crystal & system & theory & shortest bond from adsorbate N to surface Al [Å] \\
\hline
HNEt2 adsorbed on bare NiAl(110) & coverage 1.08 per nm², intact & rev-vdW-DF2 & 2.13 \\